Simulation summary

optB88-vdW//r2SCAN+rVV10 run on (0001) surface of wurtzite CoO bearing 5.7 bridging OH groups per square nanometre, representing cobalt native oxide, reaction HfCl4 → HfCl3* + Cl* at a full inhibitor layer of butylphosphonic acid (bound by BuPO3H2 → PC4H10O3* + H*; 2.8 per nm²), less one molecule per cell,, 1.40 nm² of surface per supercell (remark: not checked against measurements; in the adsorbed product the ligand only bridges to the surface; this method nearly closes the oxide's gap) finished: reaction energy before product desorption, relative to the separated reactants = -2.84 eV
rev-vdW-DF2//r2SCAN+rVV10 run on clean distorted cubic-phase TaN(100), reaction EtOH → OEt* + H* (by O-H scission, with the H going to the surface's N; EtOH = ethanol), 1.54 nm² of surface per supercell (remark: not checked against measurements; a structure isn't fully relaxed; its electronic state is in doubt; the ideal slab's distortion is peculiar to this cell) finished: reaction energy before product desorption, relative to the separated reactants = -1.61 eV
r2SCAN+rVV10 run on Cu(100), with half a layer of Cl in fourfold hollows (c(2×2)), reaction Mo(CO)6 → Mo(CO)5* + CO* (and then CO leaves to the gas), 1.01 nm² cell (remark: not checked against measurements) finished: reaction energy before product desorption, relative to the separated reactants = 0.52 eV, E(separated products) − E(separated reactants) = 0.69 eV, desorption energy of the gaseous by-product = 0.17 eV
rev-vdW-DF2//r2SCAN+rVV10 run on Si0.5Ge0.5(100), with OH on each dimer's Si and H on its Ge, on alternate sides of the row, reaction Ge-H* + Ru(tmm)(CO)3 → Ge-Ru(CO)3(tmm·H)* (Ru(tmm)(CO)3 = tricarbonyl(trimethylenemethane)ruthenium) at a full inhibitor layer of (dimethylamino)trimethylsilane (bound by SiMe3(NMe2) + H* → SiC3H9* + C2H7N; 3.3 per nm²), less one molecule per cell,, 1.22 nm² cell (remark: not checked against measurements; one random arrangement of the alloy) finished: reaction energy before product desorption, relative to the separated reactants = 0.96 eV
HSE06-D3(BJ)//r2SCAN+rVV10 run on amorphous MoO3 with 4.1 OH per nm² (a model of molybdenum's native oxide), reaction Ru(tmm)(CO)3 → Ru(tmm)(CO)2* + CO (Ru(tmm)(CO)3 = tricarbonyl(trimethylenemethane)ruthenium) at a full inhibitor layer of butylphosphonic acid (bound by BuPO3H2 + OH* → PC4H10O3* + H2O; 3.4 per nm²), 1.46 nm² cell (remark: not checked against measurements; one patch of a glass that a learned potential made) finished: reaction energy before product desorption, relative to the separated reactants = 1.12 eV
r2SCAN+rVV10 run on α-cristobalite SiO2(101) slab terminated with OCH3 at 4.9 groups/nm², reaction OMe* + HfCl4 → Cl* + HfCl3(OMe), 1.63 nm² of surface per supercell (remark: not checked against measurements) finished: reaction energy before product desorption, relative to the separated reactants = 0.08 eV, E(separated products) − E(separated reactants) = 0.38 eV, desorption energy of the gaseous by-product = 0.30 eV
optB88-vdW//r2SCAN+rVV10 run on clean Ru(0001) surface, reaction RuO4 → RuO3* + O* at a full inhibitor layer of octylphosphonic acid (bound by OctPO3H2 → PC8H18O3* + ½ H2; 5.7 per nm²), less one molecule per cell,, 1.57 nm² of surface per supercell (remark: not checked against measurements; other bonds change too; the reference layer relaxed to a lower form) finished: reaction energy before product desorption, relative to the separated reactants = -2.58 eV
HSE06-D3(BJ)//r2SCAN+rVV10 run on Cl-covered m-HfO2(-111) (terminal: 2.3 nm⁻², bridging: 6.9 nm⁻²), reaction Cl* + Hf(MeCp)2Me(OMe) → OMe* + Hf(MeCp)2MeCl (Hf(MeCp)2Me(OMe) = methoxo(methyl)bis(methylcyclopentadienyl)hafnium), 1.31 nm² of surface per supercell (remark: not checked against measurements; includes the strain of a crowded layer) finished: reaction energy before product desorption, relative to the separated reactants = -1.14 eV, E(separated products) − E(separated reactants) = -0.34 eV, desorption energy of the gaseous by-product = 0.80 eV
optB88-vdW//r2SCAN+rVV10 run on clean TiN (100) facet, reaction [C4H3S]* + Mo(CO)6 → [C4H3S]Mo(CO)5* + CO at a full inhibitor layer of thiophene (bound by thiophene → C4H3S* + ½ H2; 3.9 per nm²), less one molecule per cell,, 1.78 nm² of surface per supercell (remark: not checked against measurements) finished: E(separated products) − E(separated reactants) = 0.39 eV
optB88-vdW//r2SCAN+rVV10 run on (0001) facet of hexagonal La2O3 bearing 10.0 hydroxyl (OH) groups per square nanometer, reaction Ru(tmm)(CO)3 → RuC7H6O3* (in which the surface's O-H bond parts; Ru(tmm)(CO)3 = tricarbonyl(trimethylenemethane)ruthenium) at a full inhibitor layer of aniline (bound by aniline + OH* → C6H6N* + H2O; 3.3 per nm²), less one molecule per cell,, 1.20 nm² of surface per supercell (remark: not checked against measurements; other bonds change too; the slab has a lower form; the surface has many forms, and lower ones may exist) finished: reaction energy before product desorption, relative to the separated reactants = -0.78 eV
r2SCAN+rVV10 run on hydroxylated m-ZrO2(-111) slab carrying 4.5 bridging OH per nm², reaction Ru(cymene)(chd) → Ru(cymene)* + chd (Ru(cymene)(chd) = (1,3-cyclohexadiene)(p-cymene)ruthenium), 1.33 nm² of surface per supercell (remark: not checked against measurements; other bonds change too) finished: reaction energy before product desorption, relative to the separated reactants = 0.28 eV, E(separated products) − E(separated reactants) = 0.93 eV, desorption energy of the gaseous by-product = 0.64 eV
optB88-vdW//r2SCAN+rVV10 run on bare Ir(111), reaction [C4H9S]* + HfCl4 → Cl* + [C4H9S]HfCl3 at a full inhibitor layer of butanethiol (bound by BuSH → C4H9S* + ½ H2; 5.7 per nm²), 1.59 nm² cell (remark: not checked against measurements) finished: reaction energy before product desorption, relative to the separated reactants = 0.85 eV, E(separated products) − E(separated reactants) = 1.51 eV